Calculated properties

compound & symmetry & system & functional & remark & result & lab value \\
\hline
CaO2 (calcium peroxide) & Cmcm & - & HSE & - & lowest optical phonon frequency at Γ (imaginary shown as negative) 56.47 1/cm & - \\
L10 AuCu & P4/mmm & [110] axis strained by +2%, remaining dimensions unchanged & HSE & - & calculated energy band gap 0.0 eV & - \\
Y2ZnAlC & P4/mmm & - & r²SCAN & - & calculated energy band gap 0.0 eV & - \\
Na2LiSe3 & Cm & - & GGA-PBEsol & doubtful & ⟨ε∞⟩ 6.514; polarization-averaged long-wavelength refractive index 2.552 & - \\
W3Cu2 & I4/mmm & - & r2SCAN+SOC & - & atomic volume 14 Å³ per atom & - \\
CaHg2ZnS4 & P3m1 & - & MS-PBEl & - & electron effective mass m* 0.12 m_e & - \\
InGaP2 & Cmmm & - & r2SCAN+D3(BJ) & - & calculated energy band gap 1.4 eV & InGaP2 (phase not stated): band gap = 1.83 eV (p-type layer in tandem cell) \\
CdZn3S2Se2 & Pm & - & HSE & - & calculated energy band gap 2.4 eV & - \\
Zr5In3 & Cmmm & - & HSE12s & - & calculated energy band gap 0.0 eV & - \\
YAu2Mg2 & I4/mmm & - & GGA-PBEsol & - & resistivity ρ at 300 K 14 uOhm cm & - \\
SNF & P-42_1c & under 2 GPa & PET-MAD-S 1.6+D3(BJ) (machine-learned potential) & - & lowest optical phonon frequency at Γ (imaginary shown as negative) 64.77 1/cm & - \\
ScAgSSe & R3m & - & r²SCAN & without LO-TO splitting & highest Γ-point phonon frequency 345 1/cm & - \\